* rhombohedral As2 Mg2 O8 Pb1 (R-3, #148), at the lattice parameters of BaMg2As2O8: HSE06 computed band gap 4.84 eV
* tetragonal magnesium cobalt germanide Mg2Co2Ge (P4/mbm, #127): PBEsol density of states within about 0.2 eV of the Fermi level 0.743 states/eV per atom, spin polarisation near the Fermi level 2.41 %, shear modulus (Hill average) 54.55 GPa, Young's modulus (Hill average) 140.9 GPa, elastic constant C11 201.0 GPa, elastic constant C12 131.3 GPa